| Formula | Space group | Method | Bulk modulus K [GPa] |
|---|---|---|---|
| Hf3AlC | Cmcm | r2SCAN meta-GGA | 151 |
| SrGaGe | P63/mmc | r2SCAN meta-GGA | 51 |